According to r²SCAN, an In atom (neighbours O at 2.08, 2.09, 2.11, 2.16 and 2.17 Å; nearest metal Ga at 3.10 Å; 4.34 Å from the defect) at an O vacancy (charge +1; the missing O was bonded to 2 In and 1 Ga; nearest metals Ga at 1.8 Å, In at 2.5 Å, In at 2.5 Å, Zn at 2.9 Å and Ga at 3.0 Å) in amorphous InGaZnO_x (In/Ga/Zn molar ratio 2/3/1) (remark: a learned potential made the glass; it may ionize in a larger cell; this form is never the stable one in HSE06) has a Ns↑ − Ns↓ in the atom's PAW sphere of 0.004 electrons, an atomic p spin population (PAW sphere) of 0.001 electrons and an atomic d spin population ρd within the PAW radius of 0.000 electrons.

According to PBEsol ΔSCF on r2SCAN+rVV10 geometries, an O atom (in C4H10O3P; bonded to P, and to Si of the surface) of reacted BuPO3H2 (split into C4H10O3P (on Si) and H (on O)) on dried amorphous SiO2, with strained, exposed Si and 1.4 free OH per nm² (coverage 0.69 per nm²) (remark: not checked against measurements; one small patch, and a learned potential made the glass; the surface is metastable, as it has a lower form; other products may be lower) has a core-level O 1s binding-energy shift (relative to O bonded to P in gaseous BuPO3H2) of 2.02 eV.